First-principles data

r2SCAN with HSE06 band edges predicts that V on Pb's site in K2Pb(SO4)2 (R-3m) (in the growth that favours it most) (remark: further charges may be stable) has a defect formation energy with EF halfway between the VBM and CBM of 1.47 eV. r²SCAN predicts that Ge on Y's site next to interstitial O in cubic Y2O3 (Ia-3) (remark: the host may rearrange around Ge_Y–O_i(+3)) has an ε(+3/+2) − Ev of -0.38 eV. r2SCAN with HSE06 band edges predicts that Hg on Cu's site in CuHg2BS4 (I-4) (in the growth that favours it most) (remark: further charges may be stable) has an E_f(q = +1, EF = E_VBM) of -0.17 eV and an E_f(q = 0, EF = E_VBM) of 1.07 eV. r²SCAN predicts that Na₂CuAs(310) (Cmcm) (outermost layer As, subsurface Na) has a Δz of surface As (positive away from the slab center) of -0.07 Å. HSE gives monoclinic Cu₂SiS₃(201) (outermost layer Cu (out of CuS), subsurface S (out of SiS), Cu, CuS and SiS, from the bulk band edges) a CBM depth below vacuum of 3.80 eV. HSE predicts that K₂CdCr₂O₈·2H₂O(001) (P-1) (outermost layer H, subsurface 2 O, from the bulk band edges) has an E_vac − E_VBM of 8.11 eV. r²SCAN predicts that U₂RhIn₈(113) (P4/mmm) (outermost layer 2 In, subsurface UIn) has a directionally averaged tensile surface stress of 1.2 N/m. r²SCAN predicts that phosphorus dissolved at low concentration in Heusler Co₂MnSi (Fm-3m) (remark: it replaces Si) has a dissolution energy at saturation of 0.37 eV and a change in volume on solute incorporation of -0.2 Å³ per solute atom.